First-principles data

Formula & Space group & Case & Functional & Isotropic ¹³C hyperfine coupling constant [MHz] & Dipolar ¹³C hyperfine coupling constant T (A∥ = a_iso + 2T) [MHz] & N↑ − N↓ in the atom's Voronoi cell [electrons] & s contribution to the site's PAW-sphere spin magnetisation [electrons] & p contribution to the site's PAW-sphere spin magnetisation [electrons] \\
\hline
4H-SiC & #186 & fluorine–oxygen complex (F_i–O_C), 4H polytype, charge 0, spin 1/2, on the quasi-cubic site of C, about Cs symmetry, nucleus: C with 4 Si at 1.84 to 1.89 Å, 1.84 Å from the atom with the most spin, mean of 2 alike & HSE06 & 23.2 & 0.91 & 0.023 & 0.003 & -0.004 \\